[ωB97X-D3(BJ)] gaseous Mo(dmae)⁺, quintet, cation of: (2-dimethylaminoethoxo)molybdenum: net atomic charge of molybdenum in the Hirshfeld scheme = 0.74 e, Hirshfeld charge on the 2-dimethylaminoethoxo ligand = 0.26 e, Hirshfeld ρ_s(Mo) = 3.69, Hirshfeld spin population on the 2-dimethylaminoethoxo ligand = 0.31